First-principles data

With DFT (r2SCAN), we obtain for a neutral native As interstitial (As_i) in rhombohedral Ga2Al2BAs5 (R3m, #160) (40 atoms per supercell) a maximum atomic displacement in the host lattice of 0.758 Å.
Calculations on a neutral Au-on-Sn antisite (site 3 of 3) in Ni2Au3CuSn6 (P-3m1) (36-atom cell) with SOGGA yield an electronic DOS in a window of about ±0.4 eV centered on the Fermi energy of 0.408 states/eV per atom.